r²SCAN predicts that an O atom (bonded to 1 In, 2 Ga and 1 Zn; 2.59 Å from the defect) at interstitial H (charge -1; as H on metal; nearest metals Zn at 1.6 Å, Zn at 1.7 Å, In at 3.2 Å, In at 3.2 Å and Ga at 3.3 Å) in amorphous InGaZnO4 (remark: not checked against measurements; a learned potential made the glass; usually not the lowest form at this charge; without the cell's charged background, about 0.2 eV higher per unit of positive charge; with the core hole its sign may differ) has an initial-state O 1s core-level binding energy shift relative to the O average in the defect-free film of 0.12 eV and an O 1s binding energy shift in the initial-state approximation, relative to the same atom without the defect of -0.15 eV.